Calculated properties

formula & symmetry & case & theory & result \\
\hline
Sn2As2Te5 & P-3m1 & biaxially strained by -0.5% in the (0001) plane & r2SCAN+rVV10 & energy relative to the unstrained cell 0.387 meV/atom; mean in-plane stress, positive in tension -0.399 GPa \\
Ga8P4As3Sb & P3m1 & - & PET-OMAD-S (machine-learned potential) & volume 22.0 Å³ per atom \\
H4MnSb3NS6 & R3 & - & HSE06 & volume 20.3 Å³ per atom \\
Co7Pb & I4/mmm & - & optB86b-vdW & net magnetic moment 1.16 μB per atom \\
CdZn5STe3Se2 & Pm & on the lattice of MgZn5STe3Se2 & GLLB-SC & hole mass (harmonic mean over directions) 0.280 m_e \\
HfFeAuSi2 & I-4m2 & - & PBEsol & elastic constant C33 315.0 GPa; elastic constant C44 58.80 GPa; Poisson's ratio (Hill average) 0.329; longitudinal speed of sound in a polycrystal 5.067 km/s; transverse speed of sound in a polycrystal 2.560 km/s; elastic Debye temperature 348.9 K \\
MnSn3O8 & R-3m & fixed MnPt3O8 cell & HSE06 & computed band gap 2.88 eV \\
Ga4AlN2As3 & R3m & biaxially strained by +2% in the (0001) plane & r2SCAN & volume 18.3 Å³ per atom \\